Calculated properties

At the HSE level, the (100) surface plane of barium magnesium arsenide (Ba<sub>2</sub>MgAs<sub>2</sub>) [Cmc2<sub>1</sub>, No. 36] (t<sub>film</sub> = 4.5 Å) shows a surface energy of 0.56 J/m².
According to r²SCAN, a neutral Sr-on-Sb antisite (3-fold site) in Sr3Pd4Sb4 [Pmmm] (33-atom cell) has a density of states within about 0.4 eV of the Fermi level of 0.289 states/eV per atom.